When PbCd3SeTe3 [Pmm2, no. 25] is calculated with GLLB-SC, the theoretical band gap is 1.88 eV. When Sc2Co3Si [P63/mmc, no. 194] is calculated with HSE06, the theoretical band gap is 0.00 eV. We ran HSE06 on HfTiPtS6 [Cm] (on the lattice of HfZrPtS6) and found that its theoretical band gap is 1.54 eV. When CrMoAs2 [Pmc21, no. 26] (pressure: 4 GPa) is calculated with HSE12s, the theoretical band gap is 0.00 eV. When In5Ga3Se7S [P3m1, no. 156] (pressure: 1 GPa) is calculated with HSE06+D3, the theoretical band gap is 1.29 eV. We ran HSE12s+SOC on Hf3Zr3PtPd [R3, no. 146] and found that its theoretical band gap is 0.00 eV. When PbAg2SnS4 [I222, no. 23] (optimized from form 1 of I222) is calculated with vdW-DF-C09, the theoretical band gap is 0.46 eV. When CrAu3 [Pm-3m, no. 221] (biaxial ε∥ = +2%, (001) plane) is calculated with HSE06, the theoretical band gap is 0.00 eV.